First-principles data

At the mBJ level, RaAgSF [P4/nmm, No. 129] (+1.5% uniaxial strain parallel to [001]) shows a conduction-band effective mass of 0.43 m_e.